Computed values

AbC/AcB structure of antiparallel (AP) bilayer SnS₂, notation starts at the bottom, capitals mark anions, subject to a perpendicular field D/ε0, positive when directed upward, structure kept fixed by LDA (remark: not checked against measurements) => calculated band gap under an applied electric field of -2 V/nm 1.219 eV, calculated band gap under an applied electric field of -1 V/nm 1.270 eV, calculated band gap under an applied electric field of -0.4 V/nm 1.293 eV, calculated band gap under an applied electric field of 0 V/nm 1.303 eV, calculated band gap under an applied electric field of 0.4 V/nm 1.309 eV, calculated band gap under an applied electric field of 1 V/nm 1.309 eV
AbA BcB CaC AbA homostructure of 4 MoSe₂ monolayers, notation starts at the bottom, capitals mark anions, subject to a perpendicular field D/ε0, positive when directed upward, structure kept fixed by HSE06 on r2SCAN+rVV10 geometries (remark: not checked against measurements) => calculated band gap under an applied electric field of -2 V/nm 1.321 eV, calculated band gap under an applied electric field of 0 V/nm 1.537 eV, calculated band gap under an applied electric field of 2 V/nm 1.101 eV
4-layer stack of InSe in AbbA BccB CaaC AbbA stacking, notation starts at the bottom, capitals mark anions, subject to a perpendicular field D/ε0, positive when directed upward, structure kept fixed by rev-vdW-DF2 (remark: not checked against measurements) => calculated band gap under an applied electric field of -2 V/nm 0.484 eV, calculated band gap under an applied electric field of -1 V/nm 0.562 eV, calculated band gap under an applied electric field of -0.4 V/nm 0.589 eV, calculated band gap under an applied electric field of 0 V/nm 0.595 eV, calculated band gap under an applied electric field of 0.4 V/nm 0.593 eV, calculated band gap under an applied electric field of 1 V/nm 0.574 eV
Janus WSSe homobilayer with atomic sequence S-W-Se-Se-W-S and stacking sequence AbA BcB from bottom to top, notation starts at the bottom, capitals mark anions, subject to a perpendicular field D/ε0, positive when directed upward, structure kept fixed by rev-vdW-DF2 (remark: not checked against measurements) => calculated band gap under an applied electric field of -2 V/nm 1.413 eV, calculated band gap under an applied electric field of -1 V/nm 1.435 eV, calculated band gap under an applied electric field of -0.4 V/nm 1.437 eV, calculated band gap under an applied electric field of 0 V/nm 1.434 eV, calculated band gap under an applied electric field of 0.4 V/nm 1.428 eV, calculated band gap under an applied electric field of 1 V/nm 1.412 eV
a 3-layer stack of WSe2 in AbA CaC AbA stacking, sites lettered from the bottom, anions in capitals, in an applied vertical field D/ε0, positive upward, atoms held fixed by r2SCAN+rVV10 (remark: not checked against measurements) => calculated band gap under an applied electric field of -2 V/nm 1.225 eV, calculated band gap under an applied electric field of -1 V/nm 1.343 eV, calculated band gap under an applied electric field of -0.4 V/nm 1.369 eV, calculated band gap under an applied electric field of 0 V/nm 1.374 eV, calculated band gap under an applied electric field of 0.4 V/nm 1.369 eV, calculated band gap under an applied electric field of 1 V/nm 1.343 eV
a bilayer of MoSSe (Se-Mo-S from the bottom) on MoSSe (S-Mo-Se from the bottom) in AbA BcB stacking, sites lettered from the bottom, anions in capitals, in an applied vertical field D/ε0, positive upward, atoms held fixed by HSE06 on r2SCAN+rVV10 geometries (remark: not checked against measurements) => calculated band gap under an applied electric field of -2 V/nm 1.759 eV, calculated band gap under an applied electric field of 0 V/nm 1.867 eV, calculated band gap under an applied electric field of 2 V/nm 1.713 eV